PBE+D3 predicts that KLaO₂ in R3̄m (remark: doubtful) has a m_h* (harmonic average over directions) of 1.361 m_0.
DFT-PBE predicts that CsZnBr3 in P63/mmc (remark: doubtful) has a m_h* (harmonic average over directions) of 1.062 m_0.
DFT-PBE gives PbAl₂HfO₆ in Imm2 a m_h* (harmonic average over directions) of 1.270 m_0.
DFT (LDA) gives ScB3N4 in Imm2 (at 3 GPa) (remark: doubtful) a m_h* (harmonic average over directions) of 0.940 m_0.